First-principles data

1. amorphous InGaZnO4, O atom (neighbours Ga at 1.93 Å (which has 4 O), Zn at 1.94 Å (4 O), Ga at 2.16 Å (4 O), In at 2.17 Å (5 O); 2.1 Å from the defect) at an O vacancy (charge +1; the missing O was bonded to 1 Ga and 2 Zn; nearest metals Zn at 1.8 Å, Ga at 1.8 Å, Zn at 2.3 Å, Zn at 2.6 Å and Zn at 3.2 Å): LAK on r2SCAN geometries (remark: a learned potential made the glass; it may ionize in a larger cell; this form is never the stable one in HSE06) l = 0 component of the spin population in the atom's PAW augmentation sphere 0.007 electrons, p contribution to the atom's net spin in its projector augmented-wave (PAW) sphere 0.050 electrons